First-principles data

corundum (aluminum(III) oxide), nitrogen dopant on an oxygen site (NO), charge 0, spin 1/2, about C2 symmetry, nucleus: Al with 5 O at 1.84 to 2.02 Å and 1 N at 2.02 Å, 2.02 Å from the atom with the most spin, mean of 2 alike; DD-PBE0 on HSE06 geometries (remark: the sign means little, as η is near 1); ²⁷Al quadrupolar coupling constant: -2.97 MHz